DFT results

Crystal	Space group	Case	Functional	Remark	Result	observed
Se	C2221	-	HSE06+D3(BJ)	-	directional harmonic mean hole mass ⟨1/mh*⟩⁻¹ 0.842 mₑ	Se (trigonal, P3121): hole mass = 1.4 m_e (density-of-states)
rhombohedral CdAt2	#166	ultrathin sheet, layer number N = 1	MGGAC	-	directional harmonic mean hole mass ⟨1/mh*⟩⁻¹ 0.567 mₑ	-
monoclinic InBiS	#12	ultrathin sheet, layer number N = 1	r2SCAN+D3(BJ)	-	directional harmonic mean hole mass ⟨1/mh*⟩⁻¹ 0.168 mₑ	-
tetragonal MgZnGe2P4	#82	-	HSE06	-	directional harmonic mean hole mass ⟨1/mh*⟩⁻¹ 0.279 mₑ	-
tetragonal BeZnSi2As4	#82	-	HSE06	-	directional harmonic mean hole mass ⟨1/mh*⟩⁻¹ 0.225 mₑ	-
ScSbS3	C2/m	-	HSE06+D3(BJ)	-	directional harmonic mean hole mass ⟨1/mh*⟩⁻¹ 0.616 mₑ	-
rhombohedral Zn2In2O5	#160	-	r2SCAN+D3(BJ)-ATM	-	directional harmonic mean hole mass ⟨1/mh*⟩⁻¹ 1.930 mₑ	-
monoclinic Hf2SnS5Se	#8	-	r2SCAN+rVV10	-	directional harmonic mean hole mass ⟨1/mh*⟩⁻¹ 0.505 mₑ	-
trigonal MgMn2O8	#164	ultrathin sheet, thickness of 2 layers	r2SCAN+rVV10	doubtful	directional harmonic mean hole mass ⟨1/mh*⟩⁻¹ 2.144 mₑ	-
tetragonal MgCN2	#122	-	mBJ	doubtful	directional harmonic mean hole mass ⟨1/mh*⟩⁻¹ 4.553 mₑ	-
orthorhombic RbKZnGe	#38	-	HSE06	-	directional harmonic mean hole mass ⟨1/mh*⟩⁻¹ 1.005 mₑ	-
rhombohedral Sn2PtSe6	#148	-	r2SCAN+rVV10	-	directional harmonic mean hole mass ⟨1/mh*⟩⁻¹ 0.380 mₑ	-
rhombohedral BaBi2B2O7	#155	-	PBEsol+D3(BJ)	-	directional harmonic mean hole mass ⟨1/mh*⟩⁻¹ 1.490 mₑ	-
AlS	C2/m	-	rev-vdW-DF2	-	directional harmonic mean hole mass ⟨1/mh*⟩⁻¹ 1.073 mₑ	-
hexagonal Ca3STe2	#194	-	LDA	-	directional harmonic mean hole mass ⟨1/mh*⟩⁻¹ 0.342 mₑ	-
Cu4AlGa3O8	C2/m	-	PBEsol	doubtful	directional harmonic mean hole mass ⟨1/mh*⟩⁻¹ 3.643 mₑ	-
monoclinic CdHg3Zn6S10	#6	-	LDA	-	directional harmonic mean hole mass ⟨1/mh*⟩⁻¹ 0.319 mₑ	-
monoclinic InSbSe	#8	-	rev-vdW-DF2	-	directional harmonic mean hole mass ⟨1/mh*⟩⁻¹ 0.455 mₑ	-
monoclinic Mo3S2SeTe3	#8	-	rVV10	-	directional harmonic mean hole mass ⟨1/mh*⟩⁻¹ 1.168 mₑ; shear modulus (VRH average) 21.06 GPa; isotropic Young's modulus in the Voigt–Reuss–Hill (VRH) scheme 54.93 GPa; Voigt-Reuss-Hill Poisson ratio ν_VRH 0.304	-
γ-Si3N4	#227	-	LDA	doubtful	directional harmonic mean hole mass ⟨1/mh*⟩⁻¹ 0.760 mₑ	-
triclinic Au4SiGeO6	#1	-	PBEsol	doubtful	directional harmonic mean hole mass ⟨1/mh*⟩⁻¹ 1.132 mₑ	-
hexagonal WTe2	#187	-	r2SCAN+rVV10	-	directional harmonic mean hole mass ⟨1/mh*⟩⁻¹ 0.587 mₑ	-
willemite (Zn2SiO4)	-	-	AM05+U	-	directional harmonic mean hole mass ⟨1/mh*⟩⁻¹ 4.063 mₑ	-
trigonal RhPCl2	#156	-	rVV10	-	directional harmonic mean hole mass ⟨1/mh*⟩⁻¹ 1.277 mₑ; shear modulus (VRH average) 19.29 GPa; isotropic Young's modulus in the Voigt–Reuss–Hill (VRH) scheme 50.32 GPa; elastic constant C11 107.7 GPa; elastic constant C12 37.90 GPa	-
orthorhombic CsRbBr2F2	#63	-	mBEEF	doubtful	directional harmonic mean hole mass ⟨1/mh*⟩⁻¹ 3.038 mₑ	-
tetragonal Sc2AlN3	#139	-	mTASK	-	directional harmonic mean hole mass ⟨1/mh*⟩⁻¹ 0.347 mₑ	-
trigonal SrCuO6I	#149	-	PBEsol	doubtful	directional harmonic mean hole mass ⟨1/mh*⟩⁻¹ 3.802 mₑ	-
trigonal NaTl2CrCl6	#164	-	r2SCAN+rVV10	doubtful	directional harmonic mean hole mass ⟨1/mh*⟩⁻¹ 2.688 mₑ	-
PbZnSeTe	P3m1	-	r2SCAN+D3(BJ)	-	directional harmonic mean hole mass ⟨1/mh*⟩⁻¹ 0.389 mₑ	-
rhombohedral YMn3Al3GaO12	#148	-	r2SCAN+rVV10	not the ground state	directional harmonic mean hole mass ⟨1/mh*⟩⁻¹ 3.317 mₑ; highest spin moment of any atom 3.463 μ_B; alloy formation enthalpy from the Im-3 parent compounds YMn3Al4O12 and YMn3Ga4O12 2.845 meV atom⁻¹	-
cubic Rb3BiS4	#217	-	PBEsol	-	directional harmonic mean hole mass ⟨1/mh*⟩⁻¹ 2.101 mₑ	-
monoclinic Mg2Al3GaTe8	#5	-	HSE06	-	directional harmonic mean hole mass ⟨1/mh*⟩⁻¹ 0.385 mₑ; alloy formation enthalpy from the I-4 parent compounds MgGa2Te4 and MgAl2Te4 0.667 meV atom⁻¹	-